Simulation summary

Crystal  Space group  System  Functional  Result
intermetallic Ca$_{5}$PdAg$_{4}$  P4/mmm, No. 123  -  HSE06 hybrid DFT  density of states within about 0.2 eV of the Fermi level 0.524 states/eV per atom
indium tin chromium fluoride InSnCrF$_{6}$  P3, No. 143  two-dimensional (2D) nanosheet, number of layers: 2  HSE06 hybrid DFT  magnetic moment 0.33 μB/atom